Simulation summary

crystal, case, method, remark, result
Ir(111) under a methylated silica monolayer that faces it with 4 hydroxyl groups per Si8O12 cell, model low-k dielectric, RPBE+D4, not checked against measurements; an idealized interface; its dispersion energy is unsure, W_ad 0.406 J/m2
a-InGaZnO4 at a low density of 4.75 g/cm³, "O atom (neighbours Ga at 1.83 Å (which has 4 O), In at 2.08 Å (5 O), Zn at 2.29 Å (5 O); 3.76 Å from the defect) at an O vacancy holding one H (charge -1; as H on metal; the missing O was bonded to 3 In; nearest metals In at 2.0 Å, In at 2.6 Å, In at 2.9 Å, Zn at 3.1 Å and In at 3.6 Å)", HSE06 ΔSCF on r²SCAN geometries, "not checked against measurements; a learned potential made the glass; metals trap two of the electrons, and in HSE06 such forms are almost never as stable as charge +1; without the cell's charged background, about 0.2 eV higher per unit of positive charge", O 1s core-level shift (CLS) from the mean O binding energy in the pristine film -0.86 eV
bare Ru(0001), "reaction HfCp(NMe2)3 → C11H22HfN3* + H* (by C-H scission; HfCp(NMe2)3 = (cyclopentadienyl)tris(dimethylamido)hafnium) at a full inhibitor layer of acetylacetone (enol) (bound by Hacac → C5H7O2* + ½ H2; 2.5 per nm²), 1.57 nm² cell", r²SCAN+rVV10, "not checked against measurements; the inhibitors move aside, over an unknown barrier", "transition-state level, with the zero of energy at the separated reactants 0.56 eV; activation energy from the adsorbed state 1.59 eV; change in transition-state energy on inhibition, inhibited minus uninhibited, most favourable site on each surface 3.62 eV; reaction energy from the separated reactants to the adsorbed products 0.25 eV"
CO2 adsorbed on amorphous Al2O3 with 7.2 OH per nm², "coverage 0.90 per nm², reacted: CHO3 (with OH from the surface, on Al)", RPBE-D3//r²SCAN+rVV10, "not checked against measurements; one small patch, and a learned potential made the glass; the surface is metastable, as it has a lower form; other products may be lower", reactive adsorption energy from the gas (negative if exothermic) -0.40 eV
otherwise H-covered Si(110), "band of the rock of CH3 bonded to Si (mixed with the wag of SiH2 bonded to C and Si; Si-C stretch of CH3 bonded to Si; the lower in wavenumber of 2 such; one mode per cell) at the reacting site before the step SiH2CH3* → SiH* + CH4(g) (at two bonded surface atoms (Si-SiH2CH3 and Si-H)), 1.3 nm² cell", PBEsol, "not checked against measurements; rough, from few k-points", total in-plane IR intensity per cell (both components added) 16 km/mol
Y-doped rocksalt Zn0.67Mg0.33O with Y on 4.17% of cation sites and charge-compensating cation vacancies on 2.08%, "0 GPa, Zn29Mg16Y2O48 quasirandom supercell, single configuration", r²SCAN+rVV10, -, mean q_B(Zn) 1.32 e; mean q_B(Mg) 1.75 e; mean q_B(Y) 2.16 e; mean q_B(O) -1.47 e
gas-phase reaction GeH3(NHMe) → GeH4 + HN=CH2, -, ωB97M(2)//PBE0-D3(BJ), not checked against measurements, ΔH‡_298K for a single step 351.4 kJ mol⁻¹
organosilicate glass (SiCOH) with one methyl group to three Si (modelled as Si30C10O55H30), "reaction Si-O + H2 → Si-H + H-O of one molecule with one Si-O bond, at one 1.61 Å bond picked as typical, with the attacked Si bonded to 4 O, and the leaving O to 2 Si at an angle of 142° to the bond", r²SCAN+rVV10, "barely checked against measurements; the glass is a bond-switching model; probably about 0.2 eV too low, to judge by coupled cluster on molecules", transition-state energy relative to the gas-phase molecule and pristine glass 2.60 eV; activation energy E_a from the lowest-energy pre-reaction state at the bond 2.70 eV
amorphous TiO2, "one Ar atom, at one cell's lowest site, centred 2.34 Å from the nearest atom of the undisturbed glass, closest contact Ar to O 2.63 Å", rev-vdW-DF2 on r²SCAN+rVV10 geometries, not checked against measurements; a learned potential made the glass, "solution energy (relative to the free gas, negative if bound) 1.21 eV"
"F/NH-terminated β-Si3N4(0001) (6.0 F/nm², 6.0 NH/nm²)", "reaction Si* + F* + Al(CH3)3(g) → Si(CH3)* + AlF(CH3)2(g) at a top Si atom (originally bonded to 3 N and 1 F), 1.50 nm² supercell", r²SCAN+rVV10, not checked against measurements, reaction energy of the ligand uptake step -0.38 eV
AlHI on the mixed aluminum/scandium-terminated Al3Sc (111) surface, -, rev-vdW-DF2, -, total net Bader charge summed over the adsorbate atoms -0.38 e; ΔΦ upon adsorption (1 adsorbate per 1.16 nm²) 0.36 eV; upper end of the adsorbate's harmonic vibrational spectrum 1462 cm^-1
aqueous oxidation of the Si-Si bond of Si(OSiH3)2(SiH3)-SiH3 (a cluster model of silicon under its native oxide) by H2O2, "1 M etchant, +3 explicit H2O, multi-step oxidation", r²SCAN-D4/SMD//B3LYP-D4, this method missed its lab check; the change with temperature is unreliable, per-bond log10 TST rate (rate in s⁻¹) for 1 M etchant at T = 80 °C 2.4